Simulation summary

[harmonic transition-state theory on rev-vdW-DF2] the reaction H2O* → OH* + H* on Mo(110) precovered with 2.7 CH2CHCH2 per nm², 1.12 nm² cell (remark: this method missed its lab check on clean surfaces' barriers; any barrier to entering the layer is left out): log10 of the reaction probability per collision from the gas (300 °C, if the layer doesn't block it) = -0.3
[harmonic transition-state theory on rev-vdW-DF2] the reaction (CH3)3CNH2* → CH3C(CH2)(CH3)NH2* + H* on Ru(0001) precovered with 1.9 (EtCp) per nm², 1.59 nm² cell (remark: this method missed its lab check on clean surfaces' barriers; any barrier to entering the layer is left out; may be too fast, as any rise to the separated fragments isn't counted): log10 of the reaction probability per collision from the gas (300 °C, if the layer doesn't block it) = -0.7
[harmonic transition-state theory on rev-vdW-DF2] reaction Rh(acac)3* → Rh(CH3C(O)CHC(CH2)O)(acac)2* + H* on Rh(111) precovered with 3.8 CO per nm², 1.57 nm² cell, acac: acetylacetonate (remark: this method missed its lab check on clean surfaces' barriers; the barrier may be too high, as the path starts above the reactants' lowest state; any barrier to entering the layer is left out; may be too fast, as any rise to the separated fragments isn't counted): log10 of the reaction probability per collision from the gas (300 °C, if the layer doesn't block it) = 0.0